DFT results

Compound; Case; Theory; Remark; Result
a-Si3N4 slab terminated by NH2 (4.3 nm⁻²) and NH (4.3 nm⁻²); reaction N-H* + Hf(OiPr)4 → N-Hf(OiPr)3* + iPrOH (Hf(OiPr)4 = tetraisopropoxohafnium), lateral cell area 2.33 nm², under 10 Pa of gas; transition-state theory on ωB97M-V//r²SCAN+rVV10; "not checked against measurements; its edge-sharing tetrahedra may be unusually reactive; one patch of a glass that a learned potential made; the slab has a lower form"; log10 of the rate coefficient for desorption of the gaseous product in s⁻¹ at 250 °C 12.8
methylated amorphous SiO2 as a model for SiOCH, with 2.8 Si–CH3 nm⁻² and 1.4 OH nm⁻²; reaction O-H* + Si(nPr)(OMe)3 → O-Si(nPr)(OMe)2* + MeOH (Si(nPr)(OMe)3 = trimethoxy(propyl)silane), lateral cell area 1.45 nm², under 10 Pa of gas; transition-state theory on optB88-vdW//r²SCAN+rVV10; "not checked against measurements; one patch of a glass that a learned potential made; the slab may have a lower form"; log10 of the rate coefficient for desorption of the gaseous product in s⁻¹ at 250 °C 12.7
bare (0001) face of ruthenium; "reaction CHO2* + H2 → HCOOH + H* at a full inhibitor layer of HCOOH (bound by HCOOH → CHO2* + ½ H2; 7.6 per nm²), lateral cell area 1.57 nm², under 10 Pa of gas"; transition-state theory on r²SCAN+rVV10; this method missed its lab check on layers' densities and losses; "log10 of the rate coefficient for desorption of the gaseous product in s⁻¹ at 250 °C 12.9; log10 of the fraction of impinging molecules that react at 250 °C -8.5"
amorphous TiO2 with 4.1×10¹⁴ OH/cm²; reaction Mo(CO)6 → Mo(CO)5* + CO, lateral cell area 1.46 nm², under 10 Pa of gas; transition-state theory on HSE06-D3(BJ)//r²SCAN+rVV10; "not checked against measurements; one patch of a glass that a learned potential made"; log10 of the rate coefficient for desorption of the gaseous product in s⁻¹ at 250 °C 13.0
bare (110) face of tungsten; "reaction C4H9* → C4H8 + H* at a full inhibitor layer of butanethiol (bound by BuSH → C4H9* + S* + ½ H2; 2.7 per nm²), simulation cell cross-section 1.48 nm²"; transition-state theory on r²SCAN+rVV10; this method missed its lab check on layers' densities and losses; log10 of the rate coefficient for desorption of the gaseous product in s⁻¹ at 250 °C 6.1
amorphous Al2O3 with 7.2×10¹⁴ OH/cm²; "reaction C6H5O* + H* → phenol at a full inhibitor layer of phenol (bound by phenol + OH* → C6H5O* + H2O; 3.6 per nm²), simulation cell cross-section 1.11 nm²"; transition-state theory on r²SCAN+rVV10; "this method missed its lab check on layers' densities and losses; one patch of a glass that a learned potential made; the slab has a lower form"; log10 of the rate coefficient for desorption of the gaseous product in s⁻¹ at 250 °C 10.2
amorphous HfO2 with 6.7×10¹⁴ OH/cm²; "reaction C6H6N* + H2 → aniline + H* at a full inhibitor layer of aniline (bound by aniline + OH* → C6H6N* + H2O; 4.2 per nm²), lateral cell area 1.19 nm², under 10 Pa of gas"; transition-state theory on HSE06-D3(BJ)//r²SCAN+rVV10; "r2SCAN+rVV10 missed its lab check on layers' densities and losses; one patch of a glass that a learned potential made"; log10 of the rate coefficient for desorption of the gaseous product in s⁻¹ at 250 °C 12.3
4H-SiC(0001) with 1 ML of H (one atop each surface Si); reaction Si-H* + aniline → Si-NHPh* + H2, lateral cell area 0.98 nm², under 10 Pa of gas; transition-state theory on ωB97M-V//r²SCAN+rVV10; "not checked against measurements; on the hexagonally stacked one of this polytype's two terraces"; log10 of the rate coefficient for desorption of the gaseous product in s⁻¹ at 250 °C 12.1
H–Si(110) (every top-layer Si singly H-terminated); reaction Si-H* + SiH4 → Si-SiH3* + H2, lateral cell area 1.25 nm², under 10 Pa of gas; transition-state theory on rev-vdW-DF2//r²SCAN+rVV10; not checked against measurements; log10 of the rate coefficient for desorption of the gaseous product in s⁻¹ at 250 °C 11.8
TiN(100) (clean surface); "reaction C5H4N* + H2 → pyridine + H* at a full inhibitor layer of pyridine (bound by pyridine → C5H4N* + ½ H2; 4.5 per nm²), lateral cell area 1.78 nm², under 10 Pa of gas"; transition-state theory on r²SCAN+rVV10; this method missed its lab check on layers' densities and losses; "log10 of the rate coefficient for desorption of the gaseous product in s⁻¹ at 250 °C 6.2; log10 of the fraction of impinging molecules that react at 250 °C -7.3"
H-terminated Ge(100)-(2×1), one H per surface dimer atom; reaction Ge-H* + SiH3Me → Ge-SiH2Me* + H2 (SiH3Me = methylsilane), lateral cell area 1.28 nm², under 10 Pa of gas; transition-state theory on HSE06-D3(BJ)//r²SCAN+rVV10; "not checked against measurements; other bonds change too"; log10 of the rate coefficient for desorption of the gaseous product in s⁻¹ at 250 °C 12.5
clean C54-TiSi2(001); "reaction [C4H9S]* + HfCl4 → Cl* + [C4H9S]HfCl3 at a full inhibitor layer of butanethiol (bound by BuSH → C4H9S* + H*; 5.1 per nm²), lateral cell area 1.57 nm², under 10 Pa of gas"; transition-state theory on optB88-vdW//r²SCAN+rVV10; "not checked against measurements; other bonds change too; the slab has a lower form; with estimated vibrations"; log10 of the rate coefficient for desorption of the gaseous product in s⁻¹ at 250 °C 12.7